Calculated properties

r2SCAN+rVV10 predicts that polar orthorhombic (Pca21) ZrO2 with Al on 9.38% of the cation sites and V on 9.38% of the cation sites (stress-free, one quasi-random Zr26Al3V3O64 cell, single domain, axis 1 the long one and 3 along the polarization as counted from fluorite) (remark: not checked against measurements; the polar phase is strongly distorted) has a C11 of 227 GPa, a C22 of 334 GPa, a C33 of 358 GPa, a C23 of 137 GPa, a C13 of 80 GPa and a C12 of 95 GPa. r2SCAN+rVV10 predicts that wurtzite Al0.67Sc0.33N with Zn on 4.17% of the cation sites and Hf on 4.17% of the cation sites (stress-free, one quasi-random Al28Sc16Hf2Zn2N48 cell, single domain) (remark: not checked against measurements) has a C11 of 298 GPa, a C12 of 151 GPa, a C13 of 136 GPa, a C33 of 191 GPa and a C44 of 97 GPa. DFT (r2SCAN) gives Gd-doped polar orthorhombic HfO2 (Pca2₁) with Gd on 6.25% of cation sites and charge-compensating vacancies on 1.56% of O sites ((001) film at +1% biaxial strain, one quasi-random Hf30Gd2O63 cell, single domain, axis 1 the long one and 3 along the polarization as counted from fluorite) (remark: not checked against measurements) a C11 of 298 GPa, a C22 of 378 GPa, a C33 of 371 GPa, a C23 of 117 GPa, a C13 of 86 GPa and a C12 of 106 GPa. r2SCAN+rVV10 gives wurtzite AlN alloyed with B at 25% of the cation sites (stress-free, one quasi-random Al36B12N48 cell, single domain) (remark: not checked against measurements) a C11 of 454 GPa, a C12 of 152 GPa, a C13 of 120 GPa, a C33 of 406 GPa and a C44 of 136 GPa.